1. orthorhombic CsSi13P3 (No. 59): r2SCAN+rVV10, with faces that a learned potential relaxed and DFT didn't formation energy of a 5 nm nanoparticle from MLIP-relaxed slabs (no DFT relaxation) 0.013 eV per atom